First-principles data

Calculations on ClNZn2 in Pna21, No. 33 with DFT (PBE) yield a formation energy from the elements of -0.49 eV atom⁻¹.